Relaxed structures from a DFT study of Sr on Al's site in ScAl7N8 (Cm)

They can include metastable forms and reference structures, such as a clean host or a free molecule. Learned potentials proposed many of the starting structures, and made any amorphous part.

A periodic cell (Al27N32Sc4Sr, charge +3, atomic moments summing to 1.4 μB), relaxed in r2SCAN with forces of up to 0.44 eV/Å left:
64
Lattice="-5.0116 6.3218 5.4805 5.0116 6.3218 -5.4805 -5.0257 6.3218 -5.484" pbc="T T T"
Al 0.07 10.901 -8.423
N -0.835 12.403 -7.652
Al -2.461 9.488 -7.453
N -0.62 9.494 -7.517
Al -2.738 12.626 -7.36
Al -2.593 15.882 -7.295
Al -4.665 9.945 -5.83
Sc -0.071 9.643 -5.594
N -2.976 6.383 -5.511
N -2.898 9.506 -5.529
N 2.03 9.465 -5.488
N -3.047 12.646 -5.514
Al -4.97 15.818 -5.521
N -3.062 15.82 -5.459
N -0.316 7.834 -4.593
Al -2.281 7.885 -4.6
Al 1.732 7.887 -4.575
Al -2.491 14.219 -4.561
N -5.611 17.335 -4.644
N -5.528 10.809 -4.508
Al -2.429 11.172 -4.528
N -0.567 11.223 -4.466
N -5.579 14.395 -4.507
Sr -5.226 8.256 -3.36
Al -0.018 4.782 -2.854
N 1.867 4.719 -2.802
N -2.756 7.95 -2.826
Al -4.947 14.26 -2.772
N -3.089 4.748 -2.747
Al -0.12 7.916 -2.686
N 1.897 7.935 -2.731
Al -4.955 11.139 -2.717
N -3.062 11.086 -2.746
Al 0.04 11.088 -2.717
N -3.061 14.255 -2.736
N -0.534 3.189 -1.855
N -0.581 6.284 -1.927
Al -2.519 6.358 -1.857
Al -2.408 9.508 -1.857
N -5.766 9.748 -1.864
Al -7.474 12.672 -1.884
N -5.561 12.712 -1.903
Al -2.497 12.672 -1.875
N -0.603 12.67 -1.92
Al -2.454 3.166 -1.833
N -0.5 9.53 -1.833
N -4.995 6.704 -1.443
Sc -5.035 9.44 -0.053
N -2.954 9.477 -0.051
Al -5.022 12.56 -0.108
N -3.031 12.627 -0.032
N -2.83 6.308 0.094
Sc -0.14 6.36 0.051
Al -4.736 6.393 0.371
Al -2.413 7.982 0.941
Al -2.491 11.035 0.874
Al -7.497 11.091 0.901
N -5.635 11.16 0.909
Al -2.411 4.652 0.969
N -5.623 7.834 1.059
N -3.097 4.796 2.728
N -3.08 7.915 2.723
Al -4.971 7.93 2.761
Sc -5.043 6.361 5.422

A periodic cell (Al27N32Sc4Sr, atomic moments summing to 0.8 μB), relaxed in r2SCAN with forces of up to 0.15 eV/Å left:
64
Lattice="-5.0116 6.3218 5.4805 5.0116 6.3218 -5.4805 -5.0257 6.3218 -5.484" pbc="T T T"
Al 0.038 10.926 -8.229
N -0.663 9.411 -7.45
Al -2.535 9.456 -7.354
Al -2.559 12.558 -7.265
Al -2.616 15.883 -7.281
N -0.68 12.187 -7.053
N -2.92 6.348 -5.501
Al 0.025 6.333 -5.484
N -3.024 9.482 -5.49
Sc -0.041 9.512 -5.517
N 2.012 9.523 -5.514
Sc -5.052 12.639 -5.447
N -2.998 12.635 -5.439
Al -4.996 15.82 -5.428
N -3.072 15.821 -5.421
Al 0.048 12.572 -5.344
Al 2.491 7.92 -4.62
N -0.493 7.832 -4.523
Al -2.386 7.896 -4.549
N -5.603 10.937 -4.487
Al -2.497 11.06 -4.519
Al -2.477 14.217 -4.547
N -5.617 14.33 -4.498
N -5.608 17.321 -4.483
N -0.629 11.12 -4.431
N 1.919 4.716 -2.757
Al 0.037 4.764 -2.753
Al -4.968 14.235 -2.76
N -3.077 4.753 -2.726
N -2.751 7.925 -2.73
Al 0.026 7.896 -2.731
N 2.018 7.887 -2.712
N -3.088 11.043 -2.712
Al -4.986 11.133 -2.731
Al 0.029 11.09 -2.721
N -3.069 14.247 -2.735
Sr -5.119 7.857 -2.607
N -0.645 12.649 -1.984
N -0.532 3.187 -1.893
Al -2.407 6.325 -1.85
N -0.526 6.305 -1.91
Al -2.437 3.173 -1.837
Al -2.354 9.493 -1.826
N -0.438 9.513 -1.79
Al -2.512 12.648 -1.85
Al -7.452 12.664 -1.85
N -5.545 12.708 -1.846
N -5.8 9.851 -1.743
Al 0.038 3.169 -0.054
N -3.016 6.32 0
N -2.925 9.491 -0.019
N -3.062 12.619 -0.013
Sc -4.999 9.556 0.061
N -0.693 1.675 0.663
Al -2.463 4.714 0.942
N -5.605 7.805 0.936
Al -2.467 7.925 0.929
Al -7.483 11.106 0.939
Al -2.456 11.064 0.928
N -5.617 11.211 1.005
N -3.107 4.801 2.73
Al -5.007 7.89 2.72
N -3.104 7.885 2.725
Sc -4.992 6.325 5.411

A periodic cell (Al27N32Sc4Sr, charge +2, atomic moments summing to 0.7 μB), relaxed in r2SCAN with forces of up to 0.26 eV/Å left:
64
Lattice="-5.0116 6.3218 5.4805 5.0116 6.3218 -5.4805 -5.0257 6.3218 -5.484" pbc="T T T"
Al 0.037 10.94 -8.399
N -0.79 12.484 -7.805
N -0.622 9.488 -7.512
Al -2.465 9.494 -7.448
Al -2.634 12.631 -7.397
Al -2.602 15.874 -7.306
Al -4.708 9.887 -5.804
Sc -0.059 9.646 -5.594
N -3.008 6.378 -5.494
N -2.911 9.505 -5.528
N 2.038 9.462 -5.485
N -3.007 12.646 -5.537
Al -4.958 15.794 -5.522
N -3.054 15.807 -5.456
Sc 4.919 6.357 -5.436
N -0.322 7.832 -4.617
Al -2.277 7.883 -4.622
Al 1.736 7.884 -4.555
Al -2.482 14.211 -4.558
N -5.619 17.271 -4.647
N -5.53 10.84 -4.514
Al -2.43 11.164 -4.537
N -0.572 11.216 -4.455
N -5.582 14.368 -4.512
Sr -5.1 8.247 -3.322
Al -0.009 4.776 -2.852
N 1.873 4.717 -2.81
N -2.646 7.96 -2.828
Al -4.957 14.261 -2.772
N -3.1 4.745 -2.742
Al -0.174 7.912 -2.7
N 1.859 7.939 -2.718
N -3.068 11.09 -2.746
Al 0.041 11.107 -2.701
Al -4.969 11.158 -2.723
N -3.069 14.246 -2.733
N -0.543 3.186 -1.865
N -0.594 6.268 -1.933
N -5.789 9.796 -1.863
Al -7.49 12.668 -1.866
N -5.571 12.722 -1.89
Al -2.489 12.671 -1.865
N -0.599 12.672 -1.867
Al -2.46 3.167 -1.838
Al -2.528 6.356 -1.848
Al -2.385 9.522 -1.847
N -0.489 9.541 -1.828
N -5.013 6.859 -1.45
Sc -5.058 9.408 -0.074
N -2.968 9.46 -0.056
Al -5.011 12.55 -0.103
Sc -0.092 6.357 0.018
N -3.024 12.618 -0.023
N -2.86 6.299 0.086
Al -4.787 6.39 0.304
Al -2.421 7.955 0.935
Al -2.491 11.011 0.876
Al -7.505 11.086 0.907
N -5.637 11.15 0.909
Al -2.414 4.666 0.968
N -5.627 7.825 1.089
N -3.101 4.802 2.727
N -3.077 7.912 2.73
Al -4.969 7.914 2.78

A periodic cell (Al27N32Sc4Sr, charge +2, atomic moments summing to 1.9 μB), relaxed in r2SCAN with forces of up to 0.41 eV/Å left:
64
Lattice="-5.0116 6.3218 5.4805 5.0116 6.3218 -5.4805 -5.0257 6.3218 -5.484" pbc="T T T"
Al 0.067 10.891 -8.435
N -0.866 12.33 -7.579
Al -2.484 9.514 -7.45
N -0.63 9.479 -7.544
Al -2.761 12.629 -7.354
Al -4.783 9.627 -5.731
Sc -0.102 9.652 -5.611
N -2.928 6.388 -5.532
N -2.874 9.531 -5.547
N 2.001 9.487 -5.515
N -3.044 12.666 -5.512
Al -4.979 15.837 -5.515
N -3.073 15.838 -5.453
Al -2.3 7.914 -4.611
N -0.322 7.854 -4.595
Al 1.746 7.905 -4.597
Al -2.451 11.164 -4.552
Al -2.491 14.23 -4.575
N -5.605 17.379 -4.643
N -5.534 10.766 -4.496
N -0.578 11.219 -4.454
N -5.558 14.376 -4.535
Sr -5.24 8.157 -3.212
N 1.872 4.74 -2.826
N -3.093 4.761 -2.758
Al -0.008 4.792 -2.83
N -2.746 7.956 -2.82
N -3.064 11.087 -2.754
Al -4.943 14.256 -2.794
N -3.059 14.263 -2.75
Al -0.118 7.931 -2.695
N 1.911 7.948 -2.741
Al -4.962 11.121 -2.721
Al 0.034 11.096 -2.715
N -0.609 12.685 -1.952
Al -2.45 3.18 -1.852
N -0.543 3.227 -1.907
N -0.572 6.309 -1.929
Al -2.511 6.361 -1.852
Al -2.401 9.52 -1.861
Al -7.46 12.684 -1.901
N -5.554 12.715 -1.923
Al -2.498 12.678 -1.885
N -0.495 9.542 -1.833
Al -7.602 9.58 -1.801
N -5.774 9.78 -1.802
N -4.956 6.56 -1.404
Al -5.036 12.581 -0.113
N -3.059 12.638 -0.052
Sc -0.128 6.296 0.046
Sc -5.012 9.481 -0.015
N -2.928 9.492 -0.049
N -2.811 6.307 0.108
Al -4.718 6.379 0.408
Al -2.39 7.985 0.935
Al -7.487 11.108 0.896
Al -2.474 11.069 0.865
N -5.631 11.193 0.928
Al -2.402 4.64 0.969
N -5.618 7.841 1.032
N -3.1 4.803 2.723
N -3.087 7.927 2.712
Al -4.988 7.953 2.747
Sc -4.99 6.428 5.379

A periodic cell (Al55N64Sc8Sr, charge -1), relaxed in r2SCAN:
128
Lattice="-10.0372 -6.3218 -0.0035 10.0372 -6.3218 0.0035 0.0141 -6.3218 10.9645" pbc="T T T"
N -2.923 -9.476 0.013
Al 0.049 -9.496 0.02
Sc 5.019 -9.409 0.017
N -2.531 -6.322 0.014
Sc -0.132 -6.322 0.003
N 2.01 -6.322 0.001
Al 5.038 -6.322 0.04
N 6.992 -6.322 0.025
N -2.923 -3.168 0.013
Sc 5.019 -3.235 0.017
Al 0.049 -3.148 0.02
Al -2.451 -11.058 0.946
Al 2.523 -7.876 0.942
Al 7.586 -7.908 0.95
Al 2.523 -4.768 0.942
N -0.566 -10.995 0.983
Al 2.528 -11.013 0.977
N -0.49 -8.051 1.034
Al -7.509 -7.953 0.974
Al -2.35 -7.948 0.97
N 4.412 -7.767 1.012
N 4.412 -4.876 1.011
Al -2.35 -4.697 0.97
N -0.49 -4.592 1.034
N -0.567 -1.648 0.983
N -5.716 -8.144 1.167
N -5.716 -4.5 1.166
Al -4.998 -11.08 2.761
N -3.078 -11.074 2.755
Al 0.014 -11.05 2.761
N 1.902 -11.05 2.786
Al 5.055 -11.026 2.798
Al -10.024 -7.915 2.758
N -8.136 -7.915 2.782
Al -4.983 -7.939 2.795
N -3.064 -7.885 2.755
Al 0.074 -7.931 2.777
N 1.97 -7.92 2.783
Al 5.04 -7.884 2.765
N 6.959 -7.891 2.759
N -3.064 -4.759 2.754
Al 0.074 -4.713 2.777
N 1.97 -4.723 2.783
N -5.633 -6.322 3.523
Al 2.509 -12.643 3.633
Al -2.506 -9.483 3.644
N -0.63 -9.484 3.555
Al 7.531 -9.483 3.647
N 4.414 -6.321 3.579
N -0.63 -3.159 3.556
Al -2.457 -12.643 3.665
N -0.544 -12.643 3.671
Al -7.44 -9.473 3.666
N -5.526 -9.501 3.717
Al 2.597 -9.492 3.669
N 4.512 -9.464 3.72
Al -2.425 -6.322 3.658
N -0.503 -6.322 3.671
Al 2.535 -6.321 3.658
Sc -5.038 -12.643 5.519
N -2.957 -12.643 5.491
Al 0.045 -12.644 5.506
N 2.001 -12.643 5.496
N -7.977 -9.471 5.48
Al -4.96 -9.462 5.509
N -3.013 -9.476 5.504
Sc -0.003 -9.477 5.483
N 2.06 -9.494 5.483
Al 5.078 -9.504 5.512
N 7.025 -9.489 5.507
Sc 10.034 -9.488 5.486
Sc -5.019 -6.321 5.468
N -2.949 -6.322 5.481
Al 0.046 -6.322 5.521
N 2 -6.321 5.512
Al -2.454 -14.209 6.426
Al 2.57 -14.237 6.424
Al -2.454 -11.077 6.427
Al 7.574 -11.082 6.437
Al -7.476 -11.032 6.423
Al 2.57 -11.049 6.424
N -5.603 -10.913 6.409
N 4.435 -8.052 6.411
Al -2.464 -7.883 6.433
Al 2.562 -7.933 6.426
N -0.573 -14.133 6.46
N -0.572 -11.154 6.46
N 4.454 -10.985 6.475
N -5.583 -7.98 6.471
N -0.587 -7.803 6.474
N -0.587 -4.84 6.474
Al -4.994 -11.03 8.146
Al 5.043 -7.935 8.149
N -3.066 -14.229 8.241
Al 0.077 -14.218 8.21
N 1.972 -14.218 8.228
N -8.131 -11.052 8.217
N -3.066 -11.058 8.241
Al 0.077 -11.069 8.21
N 1.972 -11.07 8.228
Al 5.047 -11.046 8.24
Al -4.99 -7.919 8.237
N -3.074 -7.916 8.248
Al 0.02 -7.892 8.23
N 1.906 -7.913 8.22
Al 0.02 -4.752 8.23
N 6.963 -11.049 8.251
N -5.657 -12.644 8.721
Al -7.467 -12.644 9.044
N -0.522 -12.644 8.956
N -5.634 -9.498 9.019
N 4.403 -9.467 9.022
N -0.618 -6.322 9.043
Al -2.431 -15.794 9.146
N -0.52 -15.794 9.14
Al 2.522 -15.812 9.12
Al -2.381 -12.644 9.085
Al 7.535 -12.644 9.142
Al -2.431 -9.493 9.146
N -0.52 -9.493 9.141
Al 2.522 -9.475 9.12
Al 2.562 -12.644 9.158
N 4.495 -12.643 9.158
N 1.975 -15.79 10.957
Sc -9.949 -12.644 10.952
N -7.848 -12.644 10.952
Sr -4.938 -12.644 10.951
N 1.975 -9.498 10.956

A periodic cell (Al55N64Sc8Sr, charge +1, atomic moments summing to 1.5 μB), relaxed in r2SCAN:
128
Lattice="-10.0372 -6.3218 -0.0035 10.0372 -6.3218 0.0035 0.0141 -6.3218 10.9645" pbc="T T T"
N -2.921 -9.479 0.011
Al 0.045 -9.498 0.012
Sc 5.028 -9.408 0.019
N -2.574 -6.322 0.008
Sc -0.013 -6.322 0.001
Al 5.049 -6.322 0.038
N 6.998 -6.322 0.02
N -2.921 -3.164 0.01
Sc 5.029 -3.237 0.018
Al 0.046 -3.146 0.011
Al -2.448 -11.067 0.947
Al 2.543 -7.888 0.949
Al 2.543 -4.756 0.949
N -0.563 -10.99 0.977
Al 2.536 -11.017 0.973
Al -2.366 -7.984 0.996
N -0.506 -8.019 1.009
Al -7.502 -7.949 0.969
Al 7.589 -7.899 0.951
N 4.42 -7.772 1.006
N 4.42 -4.872 1.006
Al -2.367 -4.659 0.995
N -0.507 -4.625 1.008
N -0.563 -1.654 0.977
N -5.687 -8.09 1.14
N -5.686 -4.556 1.137
Al -4.992 -11.083 2.756
N -3.077 -11.077 2.752
Al 0.02 -11.051 2.756
N 1.911 -11.053 2.771
Al 5.055 -11.039 2.796
Al -10.018 -7.915 2.752
N -8.127 -7.913 2.767
Al -4.982 -7.926 2.794
N -3.066 -7.887 2.757
Al 0.063 -7.923 2.778
N 1.959 -7.92 2.768
Al 5.045 -7.883 2.76
N 6.96 -7.889 2.756
N -3.066 -4.758 2.756
Al 0.062 -4.721 2.777
N 1.959 -4.723 2.768
N -0.632 -9.483 3.541
N -5.633 -6.322 3.53
N -0.632 -3.161 3.541
Al 2.51 -12.644 3.632
Al -2.508 -9.489 3.644
Al 7.529 -9.477 3.647
Al 2.523 -6.322 3.646
N 4.403 -6.322 3.563
Al -2.448 -12.644 3.659
N -0.536 -12.644 3.668
Al -7.449 -9.473 3.657
N -5.532 -9.502 3.702
Al 2.589 -9.493 3.661
N 4.505 -9.464 3.705
Al -2.429 -6.322 3.663
N -0.511 -6.322 3.665
N -2.963 -12.643 5.486
Al 0.051 -12.644 5.503
N 2.004 -12.644 5.495
Sc 5.01 -12.643 5.478
N -7.985 -9.468 5.47
Al -4.963 -9.46 5.493
N -3.019 -9.483 5.502
Sc -0.013 -9.484 5.475
N 2.052 -9.498 5.473
Al 5.074 -9.505 5.496
N 7.018 -9.482 5.505
Sc 10.025 -9.481 5.478
N -2.957 -6.322 5.48
Al 0.033 -6.322 5.514
N 1.988 -6.322 5.498
Sc 5 -6.322 5.489
Al -2.45 -14.208 6.41
Al 2.566 -14.239 6.418
Al -2.45 -11.079 6.41
Al 7.569 -11.081 6.431
Al -7.507 -11.032 6.4
Al 2.566 -11.049 6.418
N -5.626 -10.931 6.404
N 4.412 -8.035 6.407
Al -2.468 -7.883 6.428
Al 2.531 -7.934 6.403
N -0.575 -14.126 6.469
N -0.575 -11.161 6.469
N 4.452 -10.971 6.478
N -5.585 -7.993 6.474
N -0.591 -7.807 6.466
N -0.591 -4.836 6.465
Al -4.967 -10.953 8.108
Al 5.07 -8.011 8.11
N -3.073 -14.228 8.241
Al 0.077 -14.227 8.21
N 1.97 -14.213 8.23
N -3.073 -11.059 8.241
Al 0.078 -11.06 8.21
N 1.97 -11.074 8.229
Al 5.054 -11.052 8.238
N -8.136 -11.047 8.203
Al -4.983 -7.913 8.234
N -3.07 -7.919 8.247
Al 0.008 -7.895 8.22
N 1.902 -7.919 8.207
Al 0.008 -4.748 8.22
N 6.967 -11.047 8.251
N -5.687 -12.642 8.598
Al -7.56 -12.643 9.02
Al -2.379 -12.643 9.034
N -0.535 -12.644 8.989
N -5.636 -9.498 9.025
N 4.401 -9.467 9.028
N -0.605 -6.322 9.043
Al -2.424 -15.804 9.147
N -0.518 -15.793 9.139
Al 2.515 -15.808 9.118
Al 2.586 -12.644 9.135
Al 7.541 -12.644 9.14
Al -2.423 -9.482 9.146
N -0.518 -9.494 9.139
Al 2.515 -9.48 9.118
N 4.505 -12.643 9.155
Sr -4.986 -12.647 10.834
N -7.82 -12.644 10.917
N 1.98 -15.79 10.959
Sc -9.95 -12.644 10.955
N 2.07 -12.644 10.96
N 1.981 -9.498 10.959

A periodic cell (Al55N64Sc8Sr, atomic moments summing to 0.8 μB), relaxed in r2SCAN:
128
Lattice="-10.0372 -6.3218 -0.0035 10.0372 -6.3218 0.0035 0.0141 -6.3218 10.9645" pbc="T T T"
N -2.931 -9.478 0.013
Al 0.041 -9.494 0.023
Sc 5.02 -9.41 0.025
N -2.582 -6.322 0.011
Sc -0.131 -6.322 0.008
Al 5.035 -6.322 0.041
N 6.989 -6.322 0.024
N -2.93 -3.165 0.013
Sc 5.02 -3.235 0.025
Al 0.042 -3.15 0.023
Al -2.455 -11.06 0.947
Al 2.516 -7.874 0.94
Al 2.515 -4.77 0.94
N -0.57 -10.996 0.98
Al 2.533 -11.016 0.972
Al -7.505 -7.95 0.969
N -0.507 -8.048 1.028
Al -2.371 -7.942 0.972
Al 7.582 -7.906 0.95
N 4.405 -7.772 1.008
N 4.404 -4.873 1.008
Al -2.372 -4.702 0.971
N -0.507 -4.596 1.028
N -0.57 -1.647 0.98
N -5.695 -8.093 1.147
N -5.695 -4.554 1.143
N -3.084 -11.076 2.754
Al 0.013 -11.05 2.757
N 1.904 -11.053 2.772
Al 5.057 -11.041 2.793
Al -10.025 -7.915 2.754
N -8.133 -7.912 2.77
Al -4.979 -7.924 2.792
N -3.068 -7.887 2.76
Al 0.061 -7.93 2.772
N 1.959 -7.921 2.775
Al 5.037 -7.883 2.757
N 6.954 -7.889 2.757
N -3.068 -4.757 2.759
Al 5.037 -4.76 2.757
Al 0.06 -4.713 2.773
N 1.959 -4.722 2.775
N -5.637 -6.321 3.535
Al 2.508 -12.643 3.631
Al -2.51 -9.485 3.641
N -0.634 -9.488 3.553
Al 7.527 -9.481 3.644
Al 2.519 -6.322 3.647
N 4.401 -6.322 3.567
N -0.634 -3.155 3.553
Al -2.453 -12.644 3.659
N -0.541 -12.643 3.669
Al -7.449 -9.473 3.656
N -5.534 -9.501 3.704
Al 2.588 -9.492 3.659
N 4.504 -9.465 3.707
Al -2.431 -6.322 3.658
N -0.512 -6.322 3.667
N -2.963 -12.643 5.488
Al 0.046 -12.644 5.503
N 2.001 -12.643 5.495
Sc 5.01 -12.643 5.479
N -7.982 -9.468 5.471
Al -4.964 -9.46 5.494
N -3.023 -9.484 5.505
Sc -0.011 -9.481 5.478
N 2.055 -9.497 5.474
Al 5.073 -9.505 5.497
N 7.014 -9.48 5.508
Sc 10.026 -9.484 5.481
N -2.959 -6.321 5.482
Al 0.027 -6.322 5.513
N 1.984 -6.322 5.503
Sc 5.002 -6.322 5.491
Al -2.449 -14.206 6.419
Al 2.564 -14.238 6.421
Al -2.448 -11.081 6.419
Al 7.563 -11.08 6.433
Al -7.507 -11.032 6.403
Al 2.564 -11.049 6.421
N -5.627 -10.931 6.405
N 4.411 -8.035 6.408
Al -2.474 -7.884 6.43
Al 2.53 -7.933 6.406
N -0.575 -14.13 6.461
N -0.574 -11.156 6.461
N 4.45 -10.971 6.479
N -5.587 -7.993 6.475
N -0.598 -7.805 6.468
N -0.598 -4.838 6.468
Al -4.963 -10.954 8.11
Al 5.073 -8.01 8.113
N -3.074 -14.226 8.243
Al 0.076 -14.218 8.209
N 1.97 -14.218 8.227
N -3.073 -11.06 8.242
Al 0.076 -11.07 8.209
N 1.969 -11.069 8.227
Al 5.045 -11.053 8.243
Al 10.037 -11.067 8.227
N -8.143 -11.048 8.203
Al -4.993 -7.911 8.239
N -3.078 -7.918 8.249
Al 0 -7.898 8.223
N 1.895 -7.918 8.207
N 6.959 -11.047 8.253
N -5.697 -12.642 8.589
Al -7.567 -12.643 9.023
N -0.526 -12.644 8.96
N -5.641 -9.5 9.025
N 4.396 -9.464 9.029
N -0.614 -6.322 9.041
N -0.523 -15.792 9.14
Al 2.51 -15.808 9.12
Al -2.374 -12.643 9.089
Al 7.531 -12.643 9.144
N -0.522 -9.495 9.14
Al 2.51 -9.479 9.12
Al -2.43 -15.8 9.153
Al 2.555 -12.643 9.156
N 4.488 -12.643 9.159
Al -2.43 -9.487 9.153
Sr -4.995 -12.647 10.826
N -7.835 -12.645 10.918
N 1.976 -15.795 10.957
Sc -9.96 -12.643 10.956
N 2.018 -12.644 10.961
N 1.976 -9.493 10.957

A periodic cell (Al55N64Sc8Sr, charge +2, atomic moments summing to 2.3 μB), relaxed in r2SCAN:
128
Lattice="-10.0372 -6.3218 -0.0035 10.0372 -6.3218 0.0035 0.0141 -6.3218 10.9645" pbc="T T T"
N -2.929 -9.476 0.008
Al 0.045 -9.496 0.007
Sc 5.03 -9.405 0.004
N -2.567 -6.322 0.009
Sc -0.004 -6.322 -0.001
Al 5.053 -6.322 0.032
N 7 -6.322 0.019
N -2.93 -3.167 0.008
Sc 5.03 -3.239 0.006
Al 0.046 -3.147 0.007
Al -2.449 -11.067 0.945
Al 2.544 -7.883 0.949
Al 7.588 -7.898 0.949
Al 2.544 -4.76 0.949
N -0.561 -10.988 0.973
Al 2.496 -11.009 0.978
Al -7.538 -7.957 0.975
Al -2.353 -7.988 0.994
N -0.499 -8.019 1.007
N 4.427 -7.779 1.001
N 4.426 -4.865 1.001
Al -2.353 -4.655 0.993
N -0.5 -4.624 1.006
N -0.561 -1.656 0.973
N -5.711 -8.088 1.155
N -5.713 -4.556 1.156
N -3.074 -11.077 2.75
Al 0.007 -11.047 2.757
N 1.899 -11.047 2.773
Al 5.075 -11.007 2.807
Al -4.962 -7.959 2.803
N -8.138 -7.919 2.769
N -3.066 -7.889 2.752
Al 0.066 -7.922 2.778
N 1.962 -7.919 2.765
Al 5.051 -7.875 2.758
N 6.963 -7.889 2.754
N -3.065 -4.755 2.751
Al 5.051 -4.768 2.757
Al 0.066 -4.722 2.778
N 1.961 -4.725 2.766
Al 0.008 -1.596 2.757
N -5.651 -6.322 3.45
N -0.631 -9.478 3.541
N -0.631 -3.165 3.542
Al 2.47 -12.644 3.619
Al -2.502 -9.494 3.646
Al 7.536 -9.472 3.649
Al 2.523 -6.322 3.647
N 4.404 -6.322 3.561
Al -2.447 -12.644 3.661
N -0.535 -12.643 3.667
Al -7.456 -9.479 3.66
N -5.535 -9.506 3.7
Al 2.58 -9.487 3.664
N 4.502 -9.46 3.703
Al -2.423 -6.322 3.661
N -0.512 -6.322 3.663
Sc -5.049 -6.322 5.442
N -2.964 -12.644 5.486
Al 0.052 -12.644 5.502
N 2.018 -12.644 5.486
N -7.981 -9.471 5.472
Al -4.958 -9.466 5.498
N -3.02 -9.485 5.5
Sc -0.013 -9.482 5.476
N 2.055 -9.495 5.475
Al 5.079 -9.5 5.501
N 7.016 -9.48 5.504
Sc 10.025 -9.484 5.48
N -2.982 -6.322 5.47
Al 0.035 -6.322 5.513
N 1.989 -6.322 5.499
Sc 5 -6.322 5.489
Al -2.446 -14.207 6.409
Al 2.567 -14.241 6.418
Al -2.446 -11.08 6.409
Al 7.564 -11.084 6.426
Al -7.509 -11.035 6.403
Al 2.566 -11.046 6.418
N -5.627 -10.933 6.412
N 4.411 -8.032 6.415
Al -2.473 -7.881 6.423
Al 2.528 -7.931 6.406
N -0.571 -14.125 6.468
N -0.571 -11.162 6.468
N 4.458 -10.981 6.465
N -5.579 -7.985 6.462
N -0.596 -7.805 6.463
N -0.596 -4.839 6.462
Al -4.959 -10.951 8.112
Al 5.078 -8.014 8.116
N -3.07 -14.227 8.242
Al 0.08 -14.228 8.209
N 1.973 -14.212 8.227
N -3.069 -11.06 8.242
Al 0.081 -11.059 8.209
N 1.973 -11.075 8.227
Al 5.059 -11.06 8.23
N -8.134 -11.048 8.209
N 6.968 -11.047 8.248
Al -4.978 -7.905 8.226
N -3.069 -7.919 8.244
Al 0.007 -7.895 8.217
N 1.904 -7.918 8.212
Al 0.006 -4.749 8.217
N -5.683 -12.643 8.621
Al -7.559 -12.643 9.022
Al -2.372 -12.643 9.029
N -0.53 -12.644 8.99
N -5.631 -9.492 9.024
N 4.407 -9.473 9.028
N -0.603 -6.322 9.042
Al -2.421 -15.805 9.141
N -0.516 -15.793 9.138
Al 2.515 -15.805 9.113
Al 2.59 -12.644 9.133
Al 7.542 -12.644 9.137
Al -2.421 -9.482 9.141
N -0.515 -9.494 9.139
Al 2.516 -9.483 9.113
N 4.508 -12.644 9.153
N -7.812 -12.644 10.933
Sr -4.961 -12.645 10.863
N 1.987 -15.788 10.959
Sc -9.959 -12.644 10.952
N 2.077 -12.643 10.959
N 1.987 -9.499 10.959

A periodic cell (Al27N32Sc4Sr, charge +3, net moment 2 μB), relaxed in HSE06 with forces of up to 0.27 eV/Å left:
64
Lattice="-5.0116 6.3218 5.4805 5.0116 6.3218 -5.4805 -5.0257 6.3218 -5.484" pbc="T T T"
Al 0.021 11.055 -8.057
N -0.644 9.514 -7.362
Al -2.485 9.428 -7.292
Al -2.439 12.679 -7.271
Al -2.516 15.788 -7.326
N -0.553 12.609 -7.249
Sc 4.777 6.38 -5.519
N -3.088 9.507 -5.49
N -3.008 12.638 -5.473
Al -4.974 15.745 -5.462
N -3.025 6.322 -5.42
N 2.44 6.284 -5.423
Al -4.996 9.436 -5.41
Sc 0.016 9.463 -5.429
N 2.092 9.457 -5.444
Sc -5.071 12.674 -5.378
N -2.992 15.789 -5.449
Sr 0.02 6.064 -4.683
Al -2.429 11.066 -4.569
Al -2.563 7.937 -4.478
Al 2.634 7.938 -4.488
N -5.601 10.948 -4.496
N -0.557 11.171 -4.517
Al -2.458 14.182 -4.527
N -5.652 14.356 -4.474
N -5.529 8.018 -4.412
N -5.322 17.263 -4.429
N -0.741 8.081 -4.263
Al -4.842 10.662 -2.862
N -3.005 10.977 -2.758
Al 0.02 11.065 -2.754
Al -4.957 14.418 -2.776
N -3.071 4.707 -2.654
N 1.97 4.74 -2.747
Al -4.949 7.792 -2.678
N 1.912 7.877 -2.714
N -3.091 14.207 -2.712
N -3.08 7.883 -2.638
Al 0.019 7.995 -2.614
Al 0.257 4.665 -2.137
N -0.573 12.655 -2.023
N -0.564 6.264 -1.946
N -5.643 9.299 -1.904
Al -2.469 12.595 -1.851
Al -2.455 3.13 -1.784
N -0.551 3.098 -1.788
Al -2.485 6.296 -1.81
Al -2.425 9.457 -1.782
Al -7.739 12.671 -1.799
N -5.803 12.983 -1.822
N -0.527 9.529 -1.721
N -5.276 11.881 -1.516
Al -4.947 6.327 0.047
N -2.987 6.322 0.041
Sc -5.108 9.53 -0.038
N -3.017 9.535 0.044
N -5.584 7.871 0.934
Al -2.469 4.716 0.975
Al -2.516 7.932 0.963
Al -2.265 10.991 0.969
Al -8.25 11.063 0.978
Al -4.994 7.894 2.699
N -3.074 4.734 2.782
N -3.125 7.924 2.751
